Calculated properties

compound & symmetry & functional & real part of the dielectric constant at a wavelength of 633 nm & imaginary part of the dielectric function at 633 nm \\
\hline
Al$_2$Cu$_2$Sr & No. 139 & r2SCAN meta-GGA & -14 & 14 \\
ScY$_3$La$_3$Se$_8$ & No. 166 & r²SCAN+rVV10 & 1.1 & 2.4 \\
SnTi$_5$ & No. 189 & r2SCAN meta-GGA & -1.8 & 22 \\
Pd$_4$YLa$_2$Ge$_3$ & No. 115 & r2SCAN meta-GGA & -0.18 & 13 \\
Mg$_{23}$Y$_6$S & No. 225 & r2SCAN meta-GGA & -12 & 21 \\
In$_2$NbZr & No. 123 & r2SCAN meta-GGA & 1.5 & 16 \\
In$_2$ZnPt$_2$PdHf$_3$ & No. 38 & r2SCAN meta-GGA & 12 & 28 \\
AlZnMg$_6$Ba$_2$ & No. 166 & r2SCAN meta-GGA & -11 & 24 \\
Hf$_4$AuS$_8$ & No. 216 & r2SCAN meta-GGA & 9.7 & 1.5 \\
Ga$_5$Mn$_2$Ta & No. 139 & r2SCAN meta-GGA & 1.5 & 28 \\
In$_3$TlY$_4$ & No. 123 & r2SCAN meta-GGA & -4.7 & 25 \\
Ga$_4$CoLa & No. 63 & r2SCAN meta-GGA & -2.0 & 29 \\